Simulation summary

When a neutral N atom on Si's site in H-terminated Si(001)-(2×1) under −3.0% biaxial strain (in-plane supercell area of 2.22 nm²) is calculated with r2SCAN+rVV10 (remark: includes a rearrangement of the surface; the dopant has lost some of that site's bonds), the Hirshfeld charge of the N atom (in the second atomic layer) is -0.32 e.